First-principles data

Crystal  Case  Theory  Remark  Result
clean TiN(100)  surface N atom (bonded to 5 Ti, and to B of the adsorbate; level with the adsorbate-free surface's top heavy atom) beside intact adsorbed BH3, coverage 0.86 per nm²  RPBE ΔSCF on r2SCAN+rVV10 geometries  its lab check passed, but had no case like this  BE(N 1s) relative to the Fermi edge with single-line experimental calibration 397.46 eV; ΔEB(N 1s) relative to the substrate line 0.24 eV
a-Si3N4 carrying 4.3 F and 4.3 NH per square nanometre  surface N atom (bonded to N and 2 Si; 3.3 Å below the adsorbate-free surface's top heavy atom) beside adsorbed atomic O, coverage 0.86 per nm²  HSE06 ΔSCF on r2SCAN+rVV10 geometries  its lab check passed, but had no case like this; one small patch, and a learned potential made the glass; the surface is metastable, as it has a lower form; a bond of the surface opens  N 1s core ionization energy (relative to the vacuum level of the surface with no adsorbate, calibrated using one experimental peak) 404.19 eV; ΔEB(N 1s) relative to the substrate line 1.28 eV
hydroxylated monoclinic HfO2(001) surface (7.6 bridging OH/nm²)  N atom (bonded to 2 C and Hf; one of 2 alike) of intact adsorbed HfCp(NMe2)3, coverage 0.95 per nm²  HSE06 ΔSCF on r2SCAN+rVV10 geometries  its lab check passed, but had no case like this; partly dissociated, with a bond stretched by over 18%; at best metastable, as a reacted form is lower  N 1s core ionization energy (relative to the vacuum level of the surface with no adsorbate, calibrated using one experimental peak) 402.49 eV